Calculated properties

low-density amorphous InGaZnO4 (5.53 g/cm³), In atom (bonded to 5 O; 2.67 Å from the defect) at interstitial H (charge +1; as a hydroxyl; nearest metals Ga at 2.4 Å, Ga at 2.5 Å, In at 2.7 Å, Ga at 2.8 Å and In at 3.5 Å) by DFT-r2SCAN (remark: such values missed their lab check, which had only other elements; a learned potential made the glass) -> quadrupole coupling C_Q of ¹¹⁵In 284 MHz, field-gradient asymmetry η 0.59